1. amorphous phase of InGaZnO4 (3 K/ps quench), O atom (bonded to 2 In and 1 Zn; to 2 In, 1 Ga and 1 Zn without the defect; 2.95 Å from the defect) at an O vacancy holding one H (charge -1; as H on metal; the missing O was bonded to 2 In, 1 Ga and 1 Zn; nearest metals In at 1.3 Å, In at 2.1 Å, Ga at 2.3 Å, Zn at 2.7 Å and Ga at 3.4 Å): DFT (r2SCAN) (remark: not checked against measurements; a learned potential made the glass; metals trap two of the electrons, and in HSE06 such forms are almost never as stable as charge +1; without the cell's charged background, about 0.2 eV higher per unit of positive charge; with the core hole its sign may differ) initial-state chemical shift of the O 1s binding energy from its mean in the defect-free film -0.90 eV, initial-state contribution to the O 1s binding energy shift, referenced to the same atom with no defect present -0.39 eV